Calculated properties

According to GGA-PBE, the (101) surface of Hf2Ga (I4/mcm) (8.3 Å film) has a γ_surf of 1.8 J/m2.
According to GGA-PBE, the (001) facet of LaMnSi2 (No. 63) (6.0-Å-thick slab) has a γ_surf of 1.3 J/m2.
At the PET-MAD-S 1.6 (machine-learned potential) level, the (10-10) facet of wurtzite CdTe (16.2-Å-thick slab) shows a γ_surf of 0.2 J/m2.
According to PET-OMat-S (machine-learned potential), the (010) surface of Pt5NiSi3 (Amm2) (11.3 Å film) has a γ_surf of 1.4 J/m2.